Computed values

Within LAK, FePdP (P4/nmm, No. 129) is found to have a density of states within about 0.2 eV of the Fermi level of 0.586 states/eV per atom, a spin polarisation near the Fermi level of -48.39 % and a largest spin moment on one atom of 1.493 μB.
Zr5Ir (Cmmm, No. 65) was studied in WC, where its density of states within about 0.2 eV of the Fermi level equals 1.504 states/eV per atom.
HfTaIn4 (P4/mmm, No. 123) (-2% biaxial strain in the (001) plane) was studied in rev-vdW-DF2, where its density of states within about 0.2 eV of the Fermi level equals 0.425 states/eV per atom, its energy relative to the unstrained cell equals 10.40 meV/atom and its mean in-plane stress, positive in tension equals -3.965 GPa.
BaAg2As2 (P4/mmm, No. 123) was studied in WC, where its density of states within about 0.2 eV of the Fermi level equals 0.392 states/eV per atom.
Within hybrid DFT (HSE06), InSb (R-3m) is found to have a density of states within about 0.2 eV of the Fermi level of 0.556 states/eV per atom and a mean Fermi velocity of 10.64 10⁵ m/s.
Within SCAN+rVV10, SrPdCu4 (P-6m2, No. 187) is found to have a density of states within about 0.2 eV of the Fermi level of 0.273 states/eV per atom.
Within DFT (r2SCAN), CaZn2Ge2 (C2/m, No. 12) (on the lattice of SrZn2Ge2) is found to have a density of states within about 0.2 eV of the Fermi level of 0.107 states/eV per atom and a resistivity times mean free path, ρλ (mean over directions) of 93.97 10⁻¹⁶ Ω m².
Within hybrid DFT (HSE06), Ta2TiW5 (Pmm2, No. 25) is found to have a density of states within about 0.2 eV of the Fermi level of 0.694 states/eV per atom.
Within DFT (LDA), Ti3MoCu2 (P4/mmm, No. 123) is found to have a density of states within about 0.2 eV of the Fermi level of 1.192 states/eV per atom.
Within DFT (r2SCAN), ZrMn2As2 (I4/mmm, No. 139) is found to have a density of states within about 0.2 eV of the Fermi level of 0.529 states/eV per atom, a spin polarisation near the Fermi level of -8.54 % and a largest spin moment on one atom of 3.337 μB.
TiMo2Ru (I4/mmm, No. 139) was studied in GAM, where its density of states within about 0.2 eV of the Fermi level equals 0.538 states/eV per atom.
CaZnLaAg (P4mm, No. 99) was studied in BEEF-vdW, where its density of states within about 0.2 eV of the Fermi level equals 0.878 states/eV per atom.
CoCuAl2 (Fm-3m, No. 225) (on the lattice of IrCuAl2) was studied in WC, where its density of states within about 0.2 eV of the Fermi level equals 0.581 states/eV per atom, its mean Fermi velocity equals 5.110 10⁵ m/s and its largest spin moment on one atom equals 0.000 μB.
Cu2MoBr6 (R-3, No. 148) (+2.4% biaxial strain in the (0001) plane) was studied in optB86b-vdW, where its density of states within about 0.2 eV of the Fermi level equals 0.525 states/eV per atom, its spin polarisation near the Fermi level equals 99.33 % and its largest spin moment on one atom equals 1.802 μB.
Within DFT (PBEsol), Ta2NbW3C3 (P3m1) is found to have a density of states within about 0.2 eV of the Fermi level of 0.328 states/eV per atom, a shear modulus (Hill average) of 170.7 GPa, a Young's modulus (Hill average) of 429.4 GPa, an elastic constant C11 of 539.8 GPa, an elastic constant C12 of 141.0 GPa and an elastic constant C13 of 191.4 GPa.
Within DFT (r2SCAN), Cu2GeS3 (Imm2, No. 44) is found to have a density of states within about 0.2 eV of the Fermi level of 0.062 states/eV per atom.
CoNiCu (I4mm) was studied in PBEsol+SOC, where its density of states within about 0.2 eV of the Fermi level equals 0.950 states/eV per atom, its largest spin moment on one atom equals 1.656 μB and its largest orbital moment on one atom, in size equals 0.081 μB.
Within HSEsol+SOC, Nb2Mo (Cmcm, No. 63) is found to have a density of states within about 0.2 eV of the Fermi level of 0.638 states/eV per atom.
Within hybrid DFT (HSE06), MoNi5 (Cmmm, No. 65) (at 2 GPa) is found to have a density of states within about 0.2 eV of the Fermi level of 0.449 states/eV per atom.
Ti3ZnCo2 (P4/mmm) was studied in hybrid DFT (HSE06), where its density of states within about 0.2 eV of the Fermi level equals 0.687 states/eV per atom, its elastic constant C11 equals 93.87 GPa, its elastic constant C12 equals 277.8 GPa, its elastic constant C13 equals 146.7 GPa, its elastic constant C33 equals 179.3 GPa and its elastic constant C44 equals 66.19 GPa.
Lu3N2 (P-3m1, No. 164) (on the lattice of Sc3N2) was studied in optB88-vdW, where its density of states within about 0.2 eV of the Fermi level equals 0.246 states/eV per atom.
Within DFT (r2SCAN), Sr2CaAg (P4mm, No. 99) is found to have a density of states within about 0.2 eV of the Fermi level of 0.928 states/eV per atom, a Drude plasma energy (mean over directions) of 3.418 eV, a Drude plasma energy (in the basal plane) of 3.243 eV, a Drude plasma energy (along c) of 3.746 eV, a resistivity times mean free path, ρλ (mean over directions) of 23.76 10⁻¹⁶ Ω m² and a resistivity times mean free path, ρλ (in the basal plane) of 25.09 10⁻¹⁶ Ω m².
Ir4GeSi (P4mm) was studied in hybrid DFT (HSE06), where its density of states within about 0.2 eV of the Fermi level equals 0.619 states/eV per atom.
Within r²SCAN+SOC, Pd2CuSn2 (P-3m1, No. 164) (on the lattice of Pd2AgSn2) is found to have a density of states within about 0.2 eV of the Fermi level of 0.301 states/eV per atom.
Within DFT (LDA), Sr2Mn2OSe2F2 (I4/mmm, No. 139) (at 12 GPa) (remark: doubtful) is found to have a density of states within about 0.2 eV of the Fermi level of 0.518 states/eV per atom.
Within HISS+SOC, V4GeSiN2 (P-6m2, No. 187) is found to have a density of states within about 0.2 eV of the Fermi level of 0.650 states/eV per atom.
HfWSi2C4 (P3m1, No. 156) was studied in SG4, where its density of states within about 0.2 eV of the Fermi level equals 0.333 states/eV per atom.
Ti3CuRh2 (P4/mmm, No. 123) was studied in PBEsol+SOC, where its density of states within about 0.2 eV of the Fermi level equals 1.141 states/eV per atom.
AgAuO2 (Cmcm, No. 63) was studied in vdW-DF2, where its density of states within about 0.2 eV of the Fermi level equals 0.134 states/eV per atom.
Within DFT (PBEsol), Zr3C2 (P-3m1, No. 164) is found to have a density of states within about 0.2 eV of the Fermi level of 0.478 states/eV per atom, a shear modulus (Hill average) of 64.20 GPa, a Young's modulus (Hill average) of 168.6 GPa, an elastic constant C11 of 329.0 GPa, an elastic constant C12 of 97.30 GPa and an elastic constant C13 of 70.03 GPa.
Within DFT (r2SCAN), VSi (P213, No. 198) is found to have a density of states within about 0.2 eV of the Fermi level of 0.447 states/eV per atom, a shear modulus (Hill average) of 85.63 GPa, a Young's modulus (Hill average) of 223.3 GPa, an elastic constant C11 of 317.7 GPa, an elastic constant C12 of 126.1 GPa and an elastic constant C44 of 79.45 GPa.
NbW4Mo (C2/m, No. 12) (-1.5% uniaxial strain along [010]) was studied in DFT (r2SCAN), where its density of states within about 0.2 eV of the Fermi level equals 0.374 states/eV per atom, its energy relative to the unstrained cell equals 3.827 meV/atom and its uniaxial stress, positive in tension equals -5.021 GPa.